AgCdInS3 (Cm), (010) surface by r2SCAN+rVV10 -> VBM depth below vacuum 6.06 eV
Y2SeS2 (Pnma), (100) surface by r2SCAN+rVV10 -> VBM depth below vacuum 5.80 eV
LiZnSb (F-43m), (110) surface by DFT-r2SCAN -> VBM depth below vacuum 3.98 eV
rhombohedral Ba3Bi2O8(01-15) slab (R-3m) by r2SCAN+rVV10 -> VBM depth below vacuum 6.04 eV
tetragonal Pb5ZrTi4O15(210) slab (P4) by r2SCAN+rVV10 -> VBM depth below vacuum 5.65 eV
triclinic Y4NiMn3O12(1-12) slab (P-1) by DFT-r2SCAN -> VBM depth below vacuum 5.17 eV
orthorhombic Ba2GaSbS5(011) slab (Pnma) by r2SCAN+rVV10 -> VBM depth below vacuum 4.90 eV
monoclinic LiCaFeN2(102) slab (P21/c) by DFT-r2SCAN -> VBM depth below vacuum 2.66 eV
cubic MnRh2O4(100) slab (Fd-3m) by r2SCAN+U -> VBM depth below vacuum 4.30 eV
Na4SiO4 (P-1), (101) surface by DFT-r2SCAN -> VBM depth below vacuum 4.18 eV
tetragonal Ba4OF6(201) slab (P42/nmc) by DFT-r2SCAN -> VBM depth below vacuum 4.29 eV
cubic TmCrF6(100) slab (Fm-3m) by r2SCAN+U (remark: 4f levels left out) -> VBM depth below vacuum 7.66 eV
tetragonal CuIn3P2Te2(001) slab (P-4m2) by r2SCAN+rVV10 -> VBM depth below vacuum 5.66 eV
LaPS (Pnma), (001) surface by DFT-r2SCAN -> VBM depth below vacuum 5.10 eV
monoclinic K4P2O6·4H2O(010) slab (Cc) by r2SCAN+rVV10 -> VBM depth below vacuum 5.07 eV
orthorhombic YNiO3(11-2) slab by DFT-r2SCAN -> VBM depth below vacuum 5.98 eV
monoclinic SnIrTe(100) slab (P21/c) by DFT-r2SCAN -> VBM depth below vacuum 5.06 eV
monoclinic Na6Ca3U2O12(100) slab (C2) by DFT-r2SCAN -> VBM depth below vacuum 4.65 eV
rhombohedral ordered HgTe0.8S0.2(11-20) slab (R3m) by r2SCAN+rVV10 -> VBM depth below vacuum 5.16 eV
tetragonal CuAl3P2Se2(001) slab (P-4m2) by DFT-r2SCAN -> VBM depth below vacuum 6.09 eV
monoclinic ordered ZnTe0.5S0.5(010) slab (Cm) by DFT-r2SCAN -> VBM depth below vacuum 5.77 eV
Li3PaS4 (P2/c), (010) surface by DFT-r2SCAN -> VBM depth below vacuum 6.09 eV
orthorhombic Hg2CdTeS2(100) slab (Cmc21) by r2SCAN+rVV10 -> VBM depth below vacuum 5.28 eV
orthorhombic Ra2GeS4(001) slab (Pnma) by r2SCAN+rVV10 -> VBM depth below vacuum 4.64 eV
orthorhombic KLa2CuSe4(130) slab (Cmcm) by r2SCAN+rVV10 -> VBM depth below vacuum 4.39 eV
tetragonal MgIn2GeN4(102) slab (I-42m) by DFT-r2SCAN -> VBM depth below vacuum 5.05 eV
GeSe2 (Ibam), (110) surface by r2SCAN+rVV10 -> VBM depth below vacuum 6.03 eV
tetragonal Ba3Ti2O7(001) slab (I4/mmm) by DFT-r2SCAN -> VBM depth below vacuum 3.35 eV
Na3SbTe3 (P213), (100) surface by DFT-r2SCAN -> VBM depth below vacuum 4.93 eV
monoclinic Ga2AlAsSe3(010) slab (Cm) by r2SCAN+rVV10 -> VBM depth below vacuum 5.55 eV
rhombohedral NaSr3SbO6(11-20) slab (R-3c) by DFT-r2SCAN -> VBM depth below vacuum 3.93 eV
orthorhombic Sr2Ag2O5(110) slab (Pna21) by r2SCAN+U+rVV10 -> VBM depth below vacuum 4.20 eV